Zn4HgS2Te3 in Cm was studied in PBEsol, where its theoretical energy gap equals 0.58 eV.
Within BLYP, AgHg2GaS4 in I-42m is found to have a theoretical energy gap of 0.00 eV.
Within WC, MgRuCuZn in Pmmm ((001) in-plane biaxial strain of +3.6%, no out-of-plane cell relaxation) is found to have a theoretical energy gap of 0.00 eV.
LiNbFeSn in F-43m was studied in MS2, where its theoretical energy gap equals 0.76 eV.